Calculated properties

- substitutional Mo on the Ni site at the Σ5(310)[001] symmetric tilt grain boundary of CsCl-type NiAl, solute coverage 1.29 atoms/nm²: RPBE (remark: not checked against measurements) segregation energy from the same sort of site in bulk NiAl (negative if bound) at the most stable site -0.90 eV
- surface reaction Ta(CH₃O)₅(NH₂)* → Ta(CH₃O)₅* + NH₂* on the N termination of ε-phase TaN(101̄1): harmonic transition-state theory on optB88-vdW//rev-vdW-DF2 (remark: the same calculation in rev-vdW-DF2 missed its lab check on barriers) log10(k_1/s⁻¹), forward step, T = 200 °C 10.1, log10(k_1/s⁻¹), forward step, T = 300 °C 10.6, log10(k_1/s⁻¹), forward step, T = 400 °C 11.0, lg(k_rev/s⁻¹) at 300 °C, site-normalised, unit coverages -9.6
- the reaction AlH(CH3)2* → AlH(CH3)* + CH3* on Al-terminated θ-CuAl2(001) precovered with 2.2 hfac per nm², 1.83 nm² cell, hfac: hexafluoroacetylacetonate: harmonic transition-state theory on optB88-vdW//rev-vdW-DF2 (remark: the same calculation in rev-vdW-DF2 missed its lab check on clean surfaces' barriers; the layer rearranges into a lower form than its reference; the surface itself rearranges; counts from the reactant's rearranged layer; the search may have missed a lower arrangement of the layer) lg(k_rev/s⁻¹) at 300 °C, site-normalised, unit coverages 6.1
- the reaction IrCp(CO)2* → Ir(cyclo[CCHCHCHCH])(CO)2* + H* on Ir(111) precovered with 5.6 NH per nm², 1.61 nm² cell: harmonic transition-state theory on optB88-vdW//rev-vdW-DF2 (remark: the same calculation in rev-vdW-DF2 missed its lab check on clean surfaces' barriers; the layer has a lower arrangement that the search missed; counts from the reactant's rearranged layer; the top may be too high, as its layer is in a higher form than the reactant's; the search may have missed a lower arrangement of the layer; may be too fast, as any rise to the separated fragments isn't counted) log10 of the reactive sticking coefficient at 300 °C, neglecting site blocking by the layer 0.0
- amorphous SiO₂ slab bearing 4.1 OH per square nanometer of surface, band of the bend of OH bonded to Si (mixed with the Si-O stretch of OH bonded to Si; the 2nd highest in wavenumber of 3 such; one mode per cell) at the reacting site before the step O-H* + (O)2Hf(NEtMe)2* → (O)3Hf(NEtMe)* + HNEtMe (earlier: Hf(NEtMe)4 binds at O-H and loses NEtMe as HNEtMe, then the grafted group loses NEtMe as HNEtMe to another O-H), lateral cell size 1.5 nm²: rev-vdW-DF2 (remark: not checked against measurements; one small patch, and a learned potential made the glass) IR intensity per cell with the field normal to the surface 4.3 km/mol
- gaseous Ga(acac)2, name: bis(acetylacetonato)gallium: G0W0@ωB97X-D3(BJ)//ωB97X-D3(BJ) (remark: not checked against measurements) ionisation energy of occupied level 1, counted from the highest, degenerate levels grouped 5.1 eV, ionisation energy of occupied level 2, counted from the highest, degenerate levels grouped 8.3 eV, ionisation energy of occupied level 3, counted from the highest, degenerate levels grouped 8.8 eV, ionisation energy of occupied level 4, counted from the highest, degenerate levels grouped 9.7 eV, ionisation energy of occupied level 5, counted from the highest, degenerate levels grouped 9.7 eV, ionisation energy of occupied level 6, counted from the highest, degenerate levels grouped 10.1 eV
- reaction Si2H6* → 2 SiH3* on Ni/Si-terminated NiSi(111) precovered with 1.3 iPr-amd per nm², 1.54 nm² cell, iPr-amd: N,N'-diisopropylacetamidinate: optB88-vdW//rev-vdW-DF2 (remark: the same calculation in rev-vdW-DF2 missed its lab check on clean surfaces' barriers; it binds differently on the clean surface; the clean surface's cell may differ in width) ΔΔE_TS (covered − clean, each vs. gas phase) -0.01 eV
- cubic yttrium(III) oxide, complex of Ge at the Y position and Al at the Y position, charge 0, spin 1/2, on the Y site with 6 O at a mean 2.28 Å and the Y site with 6 O at a mean 2.28 Å, about C1 symmetry, nucleus: Y with 6 O at 2.25 to 2.37 Å, 3.79 Å from the atom with the most spin: DD-PBE0 on HSE06 geometries (remark: this charge is never the stable one; the isotropic part lacks core polarization) ⁸⁹Y isotropic hyperfine coupling constant -6.99 MHz, ⁸⁹Y uniaxial hyperfine constant (A∥ − a_iso)/2 -0.78 MHz
- ZrC (Fm-3m), in tension along [111], other stresses relaxed: r²SCAN transverse strain ε_⊥ orthogonal to [11̄0] and the load under an applied tensile strain of 1% -0.2 %, transverse strain ε_⊥ orthogonal to [11̄0] and the load under an applied tensile strain of 2.5% -0.5 %, transverse strain ε_⊥ orthogonal to [11̄0] and the load under an applied tensile strain of 5% -0.9 %, transverse strain ε_⊥ orthogonal to [11̄0] and the load under an applied tensile strain of 7.5% -1.3 %, transverse strain ε_⊥ orthogonal to [11̄0] and the load under an applied tensile strain of 10% -1.6 %, transverse strain ε_⊥ orthogonal to [11̄0] and the load under an applied tensile strain of 12.5% -1.9 %
- wurtzite aluminium nitride, interstitial Pt, neutral, defect concentration 1 × 10²⁰ cm⁻³: HSE06 (partly with r2SCAN force constants) + T-matrix and Boltzmann transport (remark: the same calculation in r2SCAN missed its lab check) 300 K lattice thermal conductivity k_⊥c 74.4 W/mK, c-axis lattice thermal conductivity κ_L at 300 K 82.1 W/mK
- amorphous oxide of In and Zn in the atomic ratio 2:1, O atom (bonded to 2 In and 2 Zn at 1.93 to 2.19 Å), no defects, quench #5: LAK on r2SCAN geometries (remark: such values missed their lab check; a learned potential made the glass) ¹⁷O C_Q -1.76 MHz
- ceria (cerium(IV) oxide) (Fm3̄m, cubic), Mn at the Ce position, chemical potentials referenced to the elemental phases: HSE (remark: a hybrid suits this metal reservoir poorly; not checked against measurements) charge-state -3 formation energy (E_F at the VB maximum) 15.38 eV